Simulation summary

When a (010)-oriented surface of LaSeO₃F [P2₁/m, #11] (3.7 Å film) is calculated with HSE, the E_vac − E_CBM is 2.05 eV. We ran vdW-DF-cx on a (112̄0)-oriented surface of LiBC [P6₃/mmc, #194] (8.2 Å film) and found that its E_vac − E_CBM is 3.39 eV.